First-principles data

formula & case & theory & remark & energy of the transition state relative to the neutral passivated site alone and an electron at the conduction edge of Si [eV] \\
\hline
SiO2 on Si(001) & Si dangling bond (backed by three Si, a model of the Pb1 centre) near the interface, 0.6 Å into the Si from interface 2, total charge -1, reaction: Si-H → bare Si + H in a nearby bond & HISS & one path at one site in one model; more than one step, with one saddle converged; the same calculation in HSE06 missed its lab check & 3.10 \\